DFT-r2SCAN gives Li2CoN (lithium cobalt nitride) (P4/mmm) a maximum local magnetic moment of 1.43 μB, a magnetic polarization J of 0.00 T and a magnetic energy difference ΔE = E_other − EFM (lowest-energy other order) of -398 meV per magnetic atom.
r2SCAN+U predicts that Sr7Cu16MgO24 (strontium copper magnesium oxide) (P1) has a maximum local magnetic moment of 0.60 μB, a magnetic polarization J of 0.00 T and a magnetic energy difference ΔE = E_other − EFM (lowest-energy other order) of -152 meV per magnetic atom.
r2SCAN+D4 gives Lu3SeS (P4/nmm) (remark: the magnetic order is undecided) a maximum local magnetic moment of 0.08 μB, a magnetic polarization J of 0.04 T and a magnitude of the spin polarization at the Fermi level of 16 %.
DFT-r2SCAN predicts that Mg2Ta2Mo3Si2N10 (C2/m) (remark: the magnetic order is undecided) has a maximum local magnetic moment of 1.25 μB, a magnetic polarization J of 0.12 T, a magnitude of the spin polarization at the Fermi level of 78 % and a magnetic energy difference ΔE = E_other − EFM (lowest-energy other order) of 0.0 meV per magnetic atom.
r2SCAN+rVV10 predicts that CuNbF8 (copper niobium fluoride) (C2/m) has a maximum local magnetic moment of 1.17 μB, a magnetic polarization J of 0.00 T and a magnetic energy difference ΔE = E_other − EFM (lowest-energy other order) of -143 meV per magnetic atom.
DFT-r2SCAN predicts that Mn2Ir2Au2Al intermetallic (I4/mmm) has a maximum local magnetic moment of 3.92 μB, a magnetic polarization J of 0.00 T, a magnitude of the spin polarization at the Fermi level of 0.00 % and a magnetic energy difference ΔE = E_other − EFM (lowest-energy other order) of -130.8 meV per magnetic atom.
DFT-r2SCAN gives Ca4Y2InO4 (calcium yttrium indium oxide) (I4/mmm) a maximum local magnetic moment of 0.25 μB, a magnetic polarization J of 0.00 T, a magnitude of the spin polarization at the Fermi level of 0.00 % and a magnetic energy difference ΔE = E_other − EFM (lowest-energy other order) of -38 meV per magnetic atom.
DFT-r2SCAN gives VMo2S4 (vanadium molybdenum sulfide) (C2/m) a maximum local magnetic moment of 2.12 μB, a magnetic polarization J of 0.00 T and a magnetic energy difference ΔE = E_other − EFM (lowest-energy other order) of -177 meV per magnetic atom.
DFT-r2SCAN predicts that Cu2WMoO8 (copper tungsten molybdenum oxide) (C2/m) (remark: the magnetic order is undecided) has a maximum local magnetic moment of 0.72 μB, a magnetic polarization J of 0.15 T and a magnetic energy difference ΔE = E_other − EFM (lowest-energy other order) of 0.0 meV per magnetic atom.
DFT-r2SCAN gives Sr3Ni2GeSi3O15 (Cc) a maximum local magnetic moment of 1.04 μB, a magnetic polarization J of 0.05 T, a magnitude of the spin polarization at the Fermi level of 22 % and a magnetic energy difference ΔE = E_other − EFM (lowest-energy other order) of 30.8 meV per magnetic atom.
DFT-r2SCAN predicts that V2CSb (R-3m) has a maximum local magnetic moment of 0.69 μB, a magnetic polarization J of 0.00 T, a magnitude of the spin polarization at the Fermi level of 0.00 % and a magnetic energy difference ΔE = E_other − EFM (lowest-energy other order) of -23 meV per magnetic atom.
DFT-r2SCAN predicts that Nb2W7C8O2 (R3m) (remark: the magnetic order is undecided) has a maximum local magnetic moment of 0.31 μB, a magnetic polarization J of 0.00 T, a magnitude of the spin polarization at the Fermi level of 1 % and a magnetic energy difference ΔE = E_other − EFM (lowest-energy other order) of 0.0 meV per magnetic atom.
DFT-r2SCAN gives TiWPd6 (P63/mmc) a maximum local magnetic moment of 0.25 μB, a magnetic polarization J of 0.00 T and a magnitude of the spin polarization at the Fermi level of 31 %.
r2SCAN+U predicts that LaNiO2(O2) (P-1) has a maximum local magnetic moment of 1.02 μB, a magnetic polarization J of 0.00 T and a magnetic energy difference ΔE = E_other − EFM (lowest-energy other order) of -2.4 meV per magnetic atom.
r2SCAN+rVV10 predicts that Na18LiSr2Mg19RhBi19 (P1) (remark: the magnetic order is undecided) has a maximum local magnetic moment of 0.08 μB, a magnetic polarization J of 0.01 T and a magnitude of the spin polarization at the Fermi level of 79 %.
DFT-r2SCAN gives MoZn4In7Sn4P16 (P-4) a maximum local magnetic moment of 0.52 μB, a magnetic polarization J of 0.00 T and a magnetic energy difference ΔE = E_other − EFM (lowest-energy other order) of -30 meV per magnetic atom.
DFT-r2SCAN predicts that VCoNi2 intermetallic (Cmcm) has a maximum local magnetic moment of 1.36 μB, a magnetic polarization J of 0.00 T and a magnitude of the spin polarization at the Fermi level of 0.00 %.
DFT-r2SCAN predicts that Mn2FeCo5Sn2 (I4/mmm) has a maximum local magnetic moment of 3.74 μB, a magnetic polarization J of 1.55 T, a magnitude of the spin polarization at the Fermi level of 3 % and a magnetic energy difference ΔE = E_other − EFM (lowest-energy other order) of 8 meV per magnetic atom.
DFT-r2SCAN gives TiMnSi (Pnma) a maximum local magnetic moment of 2.90 μB, a magnetic polarization J of 0.00 T, a magnitude of the spin polarization at the Fermi level of 0.00 % and a magnetic energy difference ΔE = E_other − EFM (lowest-energy other order) of -81 meV per magnetic atom.
DFT-r2SCAN gives CoHf29N40 (cobalt hafnium nitride) (C2/m) a maximum local magnetic moment of 2.12 μB, a magnetic polarization J of 0.00 T and a magnetic energy difference ΔE = E_other − EFM (lowest-energy other order) of -10 meV per magnetic atom.
DFT-r2SCAN predicts that Ru2TaO6 (ruthenium tantalum oxide) (Cmmm) (remark: the magnetic order is undecided) has a maximum local magnetic moment of 0.68 μB, a magnetic polarization J of 0.00 T and a magnitude of the spin polarization at the Fermi level of 0.00 %.
DFT-r2SCAN predicts that GdYBiSc3O6(O2)3 (P1) (remark: the magnetic order is undecided) has a maximum local magnetic moment of 6.83 μB, a magnetic polarization J of 0.37 T and a magnetic energy difference ΔE = E_other − EFM (lowest-energy other order) of -1 meV per magnetic atom.
r2SCAN+U+rVV10 predicts that CsCu3O4 (P4/mmm) has a maximum local magnetic moment of 0.62 μB, a magnetic polarization J of 0.00 T and a magnetic energy difference ΔE = E_other − EFM (lowest-energy other order) of -191 meV per magnetic atom.
DFT-r2SCAN predicts that CsTi5O8 (cesium titanium oxide) (P1) has a maximum local magnetic moment of 0.66 μB, a magnetic polarization J of 0.00 T and a magnetic energy difference ΔE = E_other − EFM (lowest-energy other order) of -7 meV per magnetic atom.
DFT-r2SCAN gives Mn2Co3Si (Cmmm) a maximum local magnetic moment of 3.30 μB, a magnetic polarization J of 1.59 T, a magnitude of the spin polarization at the Fermi level of 71 % and a magnetic energy difference ΔE = E_other − EFM (lowest-energy other order) of 41 meV per magnetic atom.
r2SCAN+U gives Mg8CdMo15O32 (magnesium cadmium molybdenum oxide) (Cm) a maximum local magnetic moment of 1.74 μB, a magnetic polarization J of 0.03 T and a magnetic energy difference ΔE = E_other − EFM (lowest-energy other order) of -187.1 meV per magnetic atom.
r2SCAN+rVV10 predicts that KSr3Cu3Si5 (potassium strontium copper silicide) (P3m1) (remark: the magnetic order is undecided) has a maximum local magnetic moment of 0.08 μB, a magnetic polarization J of 0.03 T and a magnitude of the spin polarization at the Fermi level of 20 %.
r2SCAN+U+rVV10 gives Co8CrTi4Si16O51 (P1) (remark: the magnetic order is undecided) a maximum local magnetic moment of 2.58 μB, a magnetic polarization J of 0.25 T and a magnetic energy difference ΔE = E_other − EFM (lowest-energy other order) of 0.0 meV per magnetic atom.
r2SCAN+rVV10 predicts that MgHg2Cd8RuS12 (P1) has a maximum local magnetic moment of 2.45 μB, a magnetic polarization J of 0.00 T and a magnetic energy difference ΔE = E_other − EFM (lowest-energy other order) of -10 meV per magnetic atom.
DFT-r2SCAN gives Co3Rh2Pd4 intermetallic (R-3m) a maximum local magnetic moment of 2.22 μB, a magnetic polarization J of 0.88 T, a magnitude of the spin polarization at the Fermi level of 54 % and a magnetic energy difference ΔE = E_other − EFM (lowest-energy other order) of 5 meV per magnetic atom.
DFT-PBEsol gives MnAuO2 (manganese gold oxide) (C2/m) a maximum local magnetic moment of 3.03 μB, a magnetic polarization J of 0.00 T and a magnetic energy difference ΔE = E_other − EFM (lowest-energy other order) of -96 meV per magnetic atom.
DFT-r2SCAN predicts that manganese pyroarsenate (P21/c) has a maximum local magnetic moment of 4.15 μB, a magnetic polarization J of 0.00 T and a magnetic energy difference ΔE = E_other − EFM (lowest-energy other order) of -36 meV per magnetic atom.